First-principles data

Task: estimate the transition-state theory on rev-vdW-DF2//r2SCAN+rVV10 (no better than guessing on published processes) result for the initial uptake of MoOCl4 with no inhibitor on TiN(111), with a full layer of NH in the places of the next N versus amorphous SiO2 with 4.1 OH per nm² (precursor pressure at the surface 10 Pa) (remark: this method missed its lab check on sticking probabilities; first steps on ideal surfaces, not a film's selectivity; one patch of a glass that a learned potential made; the slab has a lower form; this approach missed its lab check on selectivity; uptake on NH-covered TiN may be too high).
Answer: log10 of the uptake rate on NH-covered TiN over that on SiO2 (250 °C) 2.3 and log10 of the uptake rate on NH-covered TiN over that on SiO2 (400 °C) 2.9